FePt2SbO8 (P2, monoclinic) by r²SCAN+U -> B_0 225 GPa
NaPb2Mn2V3O12 (C2/c, monoclinic) by r²SCAN+U -> B_0 82 GPa